NiCs₂As₂ in Cmcm, temperature: 600, doping: 20 by a constant relaxation time in r²SCAN => S (n-type, 10²⁰ cm⁻³, 600 K, constant τ) -295 uV/K, Seebeck coefficient at 600 K and a hole concentration of 10²⁰ cm⁻³ in the constant relaxation time approximation 339 uV/K